DFT results

Compound, Symmetry, Theory, Remark, Result
Tl2PbI2Br2, I4/mmm, r²SCAN+rVV10 shifted to the HSE06 gap, -, refractive index at 589 nm (across c) 2.43; refractive index at 589 nm (along c) 2.72
orthorhombic (NH4)4(CO3)(HCO3)2·H2O, #42, r²SCAN+rVV10, -, distance to the next valence band 0.19 eV
orthorhombic Gd3In5, #63, r²SCAN, "metallic, and in good metals electrons carry most of the heat", bulk over shear modulus 2.43; longitudinal sound speed 3.38 km/s; transverse sound speed 1.74 km/s; mean sound speed 1.95 km/s; Debye temperature 195 K; minimum lattice thermal conductivity 0.43 W/(m K)
hexagonal AgCuGa2O4, #187, r²SCAN, -, mean electron effective mass 0.49 electron masses
monoclinic Fe3Ni2Pt2, #12, r²SCAN, -, bulk modulus 206 GPa
orthorhombic GaTaO4, #33, r²SCAN, -, formation energy -2.66 eV per atom
InCr2Te4, Fd-3m, r²SCAN+rVV10, -, states at the Fermi level 0.31 per eV per atom
rhombohedral ZnGa2Al4, #166, r²SCAN, -, "electrons per atom (filled shells, Al 3p) 2.1; band centre from the Fermi level (filled shells, Al 3p) -4.66 eV"
tetragonal Sr2Cu4InGe3, #115, r²SCAN, -, volume 19.2 Å³ per atom
monoclinic ZnIn2Te2Se2, #5, r²SCAN, -, r2SCAN gap without the coupling 1.13 eV
Rb4Sr3UO8, R-3m, r²SCAN, -, volume 19.0 Å³ per atom
orthorhombic ScVFe, #74, r²SCAN, -, shear modulus 54.8 GPa; Young's modulus 139 GPa; Poisson ratio 0.27; density 5.29 g/cm³; hydrostatic bulk modulus 99.2 GPa; universal anisotropy index 0.33
hexagonal WMoTe3Se, #187, r²SCAN+rVV10, -, gap slope with pressure 39.5 meV/GPa; calculated gap slope with log volume -1.40 eV; calculated least direct gap slope with log volume -1.40 eV; hydrostatic bulk modulus 35.4 GPa
hexagonal Tl3AsO4, #173, r²SCAN, -, gap slope with pressure -137 meV/GPa; calculated gap slope with log volume 1.32 eV; calculated least direct gap slope with log volume 0.98 eV; hydrostatic bulk modulus 9.6 GPa
orthorhombic AsOF, #33, r²SCAN+rVV10, -, elastic constant (C11) 14.0 GPa; elastic constant (C12) 8.4 GPa; elastic constant (C13) 6.4 GPa; elastic constant (C22) 26.2 GPa; elastic constant (C23) 9.2 GPa; elastic constant (C33) 27.8 GPa
orthorhombic Ba2MnGaTe5, #36, r²SCAN+rVV10, -, "electrons per atom (filled shells, Ba 5p) 6.0; band centre from the Fermi level (filled shells, Ba 5p) -13.05 eV; electrons per atom (filled shells, Mn 3d) 5.4; band centre from the Fermi level (filled shells, Mn 3d) -3.30 eV; electrons per atom (filled shells, Ga 4s) 1.2; band centre from the Fermi level (filled shells, Ga 4s) -6.84 eV"
Ca2Co3Rh2B4, Fmmm, r²SCAN, -, plasma frequency 3.04 eV; rms Fermi velocity 3.20 ×10⁵ m/s; resistivity times mean free path 19.1 ×10⁻¹⁶ Ω m²; lowest plasma frequency 2.54 eV; highest plasma frequency 3.68 eV; resistivity times mean free path along best axis 13.9 ×10⁻¹⁶ Ω m²
tetragonal YRh2Al9, #141, r²SCAN, -, interband ε2 (0.5 eV) 96; interband ε2 (0.75 eV) 71; interband ε2 (1 eV) 44; interband ε2 (1.25 eV) 36; interband ε2 (1.5 eV) 31; interband ε2 (2 eV) 30
rhombohedral LaNi2Pt, #166, r²SCAN, -, site moments (Ni) 0.27 μB
monoclinic CsTlO, #12, r²SCAN+rVV10, -, formation energy -1.13 eV per atom
tetragonal LaScMgZn, #99, r²SCAN, -, bulk modulus 48 GPa
TlBe2(BO3)F2, R32, r²SCAN, -, mean Bader charge (Tl) 0.90 e; mean Bader charge (Be) 1.77 e; mean Bader charge (B) 2.43 e; mean Bader charge (O) -1.69 e; mean Bader charge (F) -0.89 e
monoclinic U2Mn2C3, #12, r²SCAN, -, nearest neighbours (Mn–C) 1.90 Å; nearest neighbours (U–C) 2.36 Å
orthorhombic ordered AgIn1.5Ga4.5, #71, r²SCAN, -, interband ε2 (3 eV) 9.5; interband ε2 (5 eV) 2.2
C5H5CoN5O3, P-1, r²SCAN+rVV10, -, energy above hull 248 meV/atom; cohesive energy 4.90 eV/atom; density 2.23 g/cm³
hexagonal LaPd3Pt2, #191, r²SCAN, -, volume 18.6 Å³ per atom
monoclinic HfZrTiPd4P4, #6, r²SCAN, -, "electrons per atom (filled shells, Pd 4d) 9.2; band centre from the Fermi level (filled shells, Pd 4d) -4.03 eV; electrons per atom (filled shells, P 3p) 3.8; band centre from the Fermi level (filled shells, P 3p) -4.34 eV"
PaTe2Br2, C2/m, r²SCAN+rVV10, -, nearest neighbours (Te–Te) 2.87 Å; nearest neighbours (Pa–Br) 2.88 Å
trigonal CuAg4Ga7, #164, r²SCAN, -, reflectance (450 nm) 81 %; reflectance (550 nm) 81 %; reflectance (633 nm) 82 %; reflectance (650 nm) 82 %
cubic Fr2RbHgF6, #225, r²SCAN shifted to the HSE06 gap, -, direct absorption at 589 nm 0.00 per μm; efficiency of an ideal solar cell 0.5 μm thick by direct absorption 11.4 %
hexagonal Hf9Mo4S, #194, r²SCAN, -, bulk modulus 140 GPa
orthorhombic CaLa2Zn2, #63, r²SCAN, -, mean Bader basin volume (Ca) 16.5 Å³; mean Bader basin volume (La) 31.1 Å³; mean Bader basin volume (Zn) 30.9 Å³